Task: estimate the DFT (PBEsol) result for K4Pt2TeSe3 (#8).
Answer: heat of formation -0.86 eV/atom

Task: estimate the DFT (PBEsol) result for the (001) surface of UPO4Cl (Cmcm) (3.5 Å film).
Answer: CBM depth below vacuum 4.75 eV

Q: What does DFT (PBEsol) give for the (110) surface of MoIr3Al2 (P4/mmm) (10.2 Å film)?
A: The electronic density of states near the Fermi level (within about 0.2 eV) is 0.638 states/eV per atom.

Task: estimate the MACE-MPA-0 (machine-learned potential) result for a neutral missing Cl atom (v_Cl) (3-fold site) in PbCl2-type europium(II) chloride (24-atom supercell, Eu-rich conditions).
Answer: ΔE_f 0.09 eV

Task: estimate the HSE06 hybrid DFT result for neutral Mn on the In site (Mn_In) in Zr6MnIn2 (#189) (relative to the pure elements, supercell of 27 atoms) (remark: doubtful: it includes the strain energy of another functional's geometry).
Answer: ΔE_f 3.66 eV

Experiment gives HfS2 (P-3m1) a band gap of 2.0 eV (indirect).
Q: What does BEEF-vdW give for 1T-hafnium disulfide (#164)?
A: The calculated width of the largest electronic gap close to E_F is 1.347 eV and the calculated E_LUMO − E_HOMO is 1.347 eV.

Q: What does DFT (PBEsol) give for a Br atom occupying a Mg lattice site (Br_Mg) in magnesium peroxide (MgO2) (#205) (1 in every 8 substituted)?
A: The total magnetic moment per cell is 3 μB and the largest on-site spin moment is 0.997 μB.

Q: What does TASK give for a Zr atom occupying a Sc lattice site (Zr_Sc) (next to 9 Ag and 1 Au) in Sc2AuAg3 (#99) (1 in every 8 substituted)?
A: The electronic density of states near the Fermi level (within about 0.4 eV) is 0.334 states/eV per atom.